With r2SCAN+rVV10 with HSE06 band edges, we obtain for P63/mmc Ti2GaN(0001) on Pbcm CaNb2O4(010) (remark: this method failed a lab check: a barrier's change between two metals on one substrate) an electron injection barrier of 2.07 eV and a hole injection barrier of 0.02 eV.